| Formula | Space group | Case | Functional | Remark | Substitution energy [eV] |
|---|---|---|---|---|---|
| Be3Te2S | Cc | B substituting for Be (site 3 of 3), 1 in 18 | PET-OMat-S (machine-learned potential) | - | 2.7 |
| Al3P2As | P3m1, trigonal | antimony on the arsenic site (Sb(As)), sublattice concentration 1/4 | PBE+D3(BJ) | doubtful: it includes the strain energy of another functional's geometry | 1.1 |
| Al2PAs | R3m, rhombohedral | zinc on the aluminum site (Zn(Al)) (next to 3 As and 1 P), sublattice concentration 1/16 | DFT (PBE) | - | 1.2 |
| BeGeAs2 | R3m, rhombohedral | gallium on the beryllium site (Ga(Be)), sublattice concentration 1/7 | DFT (PBE) | - | -0.1 |
| L12-ordered AgAu3 | - | lithium on the silver site (Li(Ag)), sublattice concentration 1/8 | PET-OMat-S (machine-learned potential) | - | -1.3 |
| ZrPCl | P3m1, trigonal | sulfur on the chlorine site (S(Cl)), +2.4% biaxial strain in the (0001) plane, 1/9 doping | DFT (LDA) | doubtful: it includes the strain energy of another functional's geometry | 1.4 |
| InSc3N4 | Pmm2, orthorhombic | magnesium on the scandium site (Mg(Sc)) (site 3 of 3), biaxially strained by +2% in the (001) plane ({10-10} in parent hexagonal indices), 1 out of 12 replaced | DFT (r2SCAN) | - | 3.5 |
| Cs2Mg2Br3I3 | P-6m2, hexagonal | aluminum on the magnesium site (Al(Mg)), sublattice concentration 1/6 | PET-OMat-S (machine-learned potential) | - | 2.3 |
| BeZnO2 | P3m1, trigonal | aluminum on the zinc site (Al(Zn)), sublattice concentration 1/9 | PBEsol+D3 | doubtful: it includes the strain energy of another functional's geometry | -1.9 |
| melilite-type Ba2ZnGe2O7 | - | antimony on the germanium site (Sb(Ge)), sublattice concentration 1/4 | DFT (LDA) | doubtful: it includes the strain energy of another functional's geometry | 2.5 |
| Sc | Fm-3m | Ag substituting for Sc, 1 in 27 | PET-OMAD-S (machine-learned potential) | - | -0.2 |
| WMo2 | P-3m1, trigonal | tantalum on the tungsten site (Ta(W)), sublattice concentration 1/9 | DFT (PBEsol) | - | -0.5 |
| thortveitite (Sc2Si2O7) | - | gallium on the silicon site (Ga(Si)), sublattice concentration 1/6 | DFT (LDA) | doubtful: it includes the strain energy of another functional's geometry | 5.9 |
| HfZrTiN3 | C2 | B substituting for N (site 2 of 3), 1 in 15 | DFT (r2SCAN) | - | 2.2 |
| purple plague (AuAl2) | Fm-3m, cubic | copper on the gold site (Cu(Au)), sublattice concentration 1/16 | SevenNet-0 (machine-learned potential) | - | 0.8 |
| PbGe | F-43m, cubic | carbon on the germanium site (C(Ge)), sublattice concentration 1/16 | MACE-MPA-0 (machine-learned potential) | - | 2.6 |
| Hf3NbN4 | Pm-3m, cubic | sulfur on the nitrogen site (S(N)) (next to 6 Hf), sublattice concentration 1/16 | DFT (LDA) | doubtful: it includes the strain energy of another functional's geometry | 3.6 |
| TaWMoN3 | R3, rhombohedral | bismuth on the tungsten site (Bi(W)), +0.75% biaxial strain in the (0001) plane, 1/4 doping | DFT (r2SCAN) | doubtful: it includes the strain energy of another functional's geometry | 3.9 |
| CuAl7 | P2/m, monoclinic | lead on the aluminum site (Pb(Al)) (site 2 of 5), sublattice concentration 1/28 | DFT (PBEsol) | - | 1.4 |
| D019 Ti3Ga | P63/mmc, hexagonal | lead on the gallium site (Pb(Ga)), sublattice concentration 1/6 | r²SCAN+rVV10 | - | 1.1 |
| TiRu3O8 | Cmmm, orthorhombic | nitrogen on the oxygen site (N(O)) (site 3 of 3), sublattice concentration 1/16 | DFT (PBE) | doubtful: it includes the strain energy of another functional's geometry | 1.9 |
| TiNbSi4 | F222, orthorhombic | zirconium on the niobium site (Zr(Nb)), sublattice concentration 1/6 | PET-OMat-S (machine-learned potential) | - | 0.3 |
| GeSi9 | I-4 | B substituting for Si (site 1 of 3), 1 in 27 | DFT (LDA) | doubtful: it includes the strain energy of another functional's geometry | 0.8 |
| LiTi2O4 | I41/amd | Ag substituting for Li, 1 in 4 | MS2 | doubtful: it includes the strain energy of another functional's geometry | 4.5 |